crystal  symmetry  case  functional  magnetic moment [μB per atom]
ScFe4Si2  P42/mnm  (001) surface, 9.3 Å film  LDA  0.71
(100) Pd3Co surface  I4/mmm  7.6 Å thick film  LDA  0.78